Calculated properties

La$_{3}$Y$_{3}$InGa$_{2}$Ge$_{3}$ (C2) by HSEsol+SOC → mean density of states in a window of roughly ±0.4 eV centred on E$_{F}$ 0.563 states/eV per atom, formation energy referenced to the Amm2 phases of LaYGaGe and LaYInGe 5.258 meV per atom